Relaxed structures from a DFT study of gaseous NiCl2(tmeda); name: dichloro(tetramethylethylenediamine)nickel

They can include metastable forms and fragments. An ion may have rearranged or come apart. Learned potentials proposed many of the starting structures.

The cation of NiCl2(tmeda) (6 C, 2 Cl, 16 H, 2 N and 1 Ni atoms, charge +1, quartet), relaxed in ωB97X-D3(BJ):
27
pbc="F F F"
Ni -0.458 1.168 0.788
Cl -1.626 0.933 2.508
Cl 0.038 3.122 0.229
C 1.491 -0.492 2.199
N 1.179 -0.049 0.818
C 2.352 0.664 0.249
C 0.767 -1.196 -0.037
C -0.028 -0.7 -1.236
N -1.199 0.099 -0.784
C -1.685 0.999 -1.859
C -2.311 -0.773 -0.326
H 2.355 -1.175 2.184
H 0.621 -1 2.632
H 1.731 0.386 2.813
H 3.217 -0.018 0.223
H 2.585 1.532 0.876
H 2.133 1.02 -0.765
H 1.655 -1.76 -0.367
H 0.158 -1.87 0.58
H 0.592 -0.054 -1.872
H -0.365 -1.548 -1.855
H -2.046 0.399 -2.71
H -0.874 1.66 -2.185
H -2.508 1.612 -1.47
H -3.127 -0.147 0.054
H -2.671 -1.38 -1.172
H -1.976 -1.432 0.484

The anion of NiCl2(tmeda) (6 C, 2 Cl, 16 H, 2 N and 1 Ni atoms, charge -1, doublet), relaxed in ωB97X-D3(BJ):
27
pbc="F F F"
Ni -1.683 1.189 1.533
Cl -2.522 -0.868 1.922
Cl -1.819 3.391 1.184
C 0.775 0.035 2.596
N 0.392 0.699 1.349
C 1.207 1.895 1.139
C 0.504 -0.245 0.228
C 0.036 0.366 -1.103
N -0.427 -0.595 -2.101
C 0.574 -1.579 -2.459
C -1.702 -1.212 -1.762
H 1.835 -0.299 2.568
H 0.112 -0.825 2.761
H 0.643 0.736 3.434
H 2.279 1.631 1.003
H 1.098 2.56 2.006
H 0.844 2.454 0.269
H 1.552 -0.608 0.148
H -0.138 -1.101 0.48
H -0.792 1.061 -0.886
H 0.847 0.958 -1.561
H 0.795 -2.311 -1.651
H 1.518 -1.073 -2.725
H 0.235 -2.151 -3.339
H -2.079 -1.766 -2.638
H -1.652 -1.908 -0.902
H -2.432 -0.434 -1.495

The neutral form of NiCl(tmeda) (6 C, 1 Cl, 16 H, 2 N and 1 Ni atoms, doublet), relaxed in ωB97X-D3(BJ):
26
pbc="F F F"
Ni 0.519 0.017 1.495
Cl 1.767 0.371 3.209
C -2.388 -0.28 1.271
N -1.173 -0.65 0.532
C -1.097 -2.114 0.409
C -1.148 0.002 -0.79
C 0.268 0.031 -1.354
N 1.188 0.632 -0.379
C 1.128 2.099 -0.391
C 2.572 0.185 -0.572
H -2.364 -0.749 2.264
H -2.42 0.809 1.406
H -3.303 -0.609 0.74
H -1.067 -2.559 1.413
H -0.176 -2.406 -0.113
H -1.969 -2.516 -0.142
H -1.515 1.03 -0.658
H -1.835 -0.501 -1.498
H 0.611 -0.994 -1.554
H 0.282 0.571 -2.32
H 1.745 2.485 0.433
H 0.098 2.441 -0.226
H 1.495 2.509 -1.352
H 2.976 0.515 -1.549
H 3.19 0.592 0.24
H 2.616 -0.911 -0.512

The cation of NiCl(tmeda) (6 C, 1 Cl, 16 H, 2 N and 1 Ni atoms, charge +1, triplet), relaxed in ωB97X-D3(BJ):
26
pbc="F F F"
Ni 1.127 -0.161 -1.007
Cl 1.45 -0.398 -3.056
C 0.831 -2.463 0.747
N 0.015 -1.412 0.095
C -0.97 -2.04 -0.82
C -0.652 -0.544 1.102
C -0.997 0.804 0.481
N 0.208 1.397 -0.156
C 1.112 2.007 0.848
C -0.17 2.406 -1.175
H 0.197 -3.117 1.368
H 1.322 -3.071 -0.025
H 1.598 -2.001 1.384
H -1.568 -1.27 -1.324
H -0.435 -2.613 -1.588
H -1.638 -2.71 -0.254
H 0.039 -0.414 1.946
H -1.558 -1.033 1.496
H -1.412 1.488 1.24
H -1.758 0.681 -0.302
H 2.006 2.4 0.343
H 1.425 1.262 1.593
H 0.606 2.836 1.369
H -0.784 1.931 -1.951
H -0.732 3.231 -0.708
H 0.739 2.804 -1.645
